Simulation summary

compound; symmetry; case; functional; remark; result
tetragonal ordered NbNiGe0.5Si0.5; P4mm; -; r2SCAN+SOC; -; density of states within about 0.4 eV of the Fermi level 0.677 states/eV per atom
Co2AlGe; P4/mmm; neutral Al vacancy, 32-atom cell; r2SCAN+rVV10; -; density of states within about 0.4 eV of the Fermi level 0.448 states/eV per atom
trigonal Ba3Ti2InO9; P-3m1; Ti_i[0], 30-atom supercell; r²SCAN; -; "density of states within about 0.4 eV of the Fermi level 0.021 states/eV per atom; net spin moment of the cell 0.000 μB; largest spin moment on one atom 0.000 μB"
triclinic Ti8Ta2Rh; P-1; -; r²SCAN; -; density of states within about 0.4 eV of the Fermi level 1.213 states/eV per atom
L10 VIr; P4/mmm; Ru_Ir, substitution level 1/16; HSE06; doubtful: the cells may differ in a second way, such as a distortion that only some of them made, so their differences needn't come from the stated change; density of states within about 0.4 eV of the Fermi level 0.544 states/eV per atom
tetragonal Mg2Sc3Cu; P4/mmm; -; PBEsol; -; density of states within about 0.4 eV of the Fermi level 1.037 states/eV per atom
tetragonal Ta2Si (ditantalum silicide); I4/mcm; Hf_Ta, substitution level 1/16; r2SCAN+D3(BJ); -; density of states within about 0.4 eV of the Fermi level 0.530 states/eV per atom
cubic HfFeCo4; F-43m; H_i[0], 24-atom supercell; r2SCAN+rVV10; -; "density of states within about 0.4 eV of the Fermi level 0.882 states/eV per atom; spin polarisation near the Fermi level -57.82 %; net spin moment of the cell 34.86 μB; largest spin moment on one atom 3.096 μB"
tetragonal CaAuPb2; P4/nmm; -; HISS; -; density of states within about 0.4 eV of the Fermi level 0.385 states/eV per atom
rock-salt zirconium carbide; Fm-3m; Zn_Zr, substitution level 1/16; LDA+U+SOC; -; density of states within about 0.4 eV of the Fermi level 0.254 states/eV per atom
triclinic GaAl2N2As; P1; V_As[0] (site 1 of 2), 24-atom supercell; HSE12s+SOC; -; density of states within about 0.4 eV of the Fermi level 0.110 states/eV per atom
monoclinic La2IrRhAu; Pm; -; HSE06; -; "density of states within about 0.4 eV of the Fermi level 0.485 states/eV per atom; energy of mixing from La2Rh2Au and La2Ir2Au in the Cmmm structure 8.019 meV/atom"
Ag4Al3; I4mm; Ni substituting for Al (site 3 of 3), 1 in 15; r²SCAN; doubtful; density of states within about 0.4 eV of the Fermi level 0.289 states/eV per atom
rhombohedral Hf3Zr4TaN8; R-3m; -; HSEsol; -; density of states within about 0.4 eV of the Fermi level 0.269 states/eV per atom
triclinic Ti2Sn3Se10; P-1; Sb_Sn (site 2 of 2), substitution level 1/6; HSEsol; -; density of states within about 0.4 eV of the Fermi level 0.258 states/eV per atom
CaYNi2As2; P-3m1; Sb substituting for As, 25% Sb; HSE12s; -; density of states within about 0.4 eV of the Fermi level 0.261 states/eV per atom